Simulation summary

- CaPtGe [P31m], Si substituting for Ge, 1 in 9: r²SCAN energy of substitution -0.02 eV
- La<sub>5</sub>Rh<sub>2</sub>Au [No. 69], point defect Ag<sub>Rh</sub>, 1 in 8: r²SCAN energy of substitution 1.35 eV
- orthorhombic lanthanum vanadite, point defect P<sub>O</sub> (5-fold site), 1 in 24: GGA-PBEsol (remark: not the ground state) energy of substitution 5.96 eV
- LaZnNiGe2 [I-4m2], Au substituting for Zn, 1 in 5: r2SCAN+rVV10 energy of substitution 0.17 eV
- Sn<sub>5</sub>BiSe<sub>6</sub> [No. 12], point defect Pb<sub>Sn</sub> (site 3 of 3), 1 in 20: GGA-PBEsol energy of substitution -0.16 eV
- potassium tritelluride [No. 62], point defect Ba<sub>K</sub>, 1 in 16: PET-MAD-S 1.6 (machine-learned potential) energy of substitution -1.78 eV
- CaLaPd<sub>5</sub>P<sub>2</sub> [No. 123], point defect Zr<sub>La</sub>, 1 in 4: r2SCAN-L (remark: doubtful: it includes the strain energy of another functional's geometry) energy of substitution 2.09 eV
- Mg<sub>2</sub>Pt<sub>3</sub>Al [No. 65], point defect Cd<sub>Mg</sub> (site 3 of 3), 1 in 12: GGA-PBEsol energy of substitution 0.83 eV
- ordered CdS<sub>0.4</sub>Se<sub>0.4</sub>Te<sub>0.2</sub> [No. 8], point defect Sb<sub>Te</sub>, 1 in 4: optB88-vdW (remark: doubtful: it includes the strain energy of another functional's geometry) energy of substitution 1.50 eV
- Nb<sub>3</sub>Ir [No. 223], point defect Na<sub>Nb</sub>, 1 in 24: HSE06 (remark: doubtful) energy of substitution 3.63 eV
- copper germanium telluride [No. 9], point defect Bi<sub>Ge</sub>, 1 in 6: r2SCAN+SOC (remark: doubtful: it includes the strain energy of another functional's geometry) energy of substitution 0.50 eV
- Ni<sub>6</sub>InSn [No. 187], point defect Au<sub>Ni</sub> (site 2 of 2), 1 in 18: r²SCAN energy of substitution 0.35 eV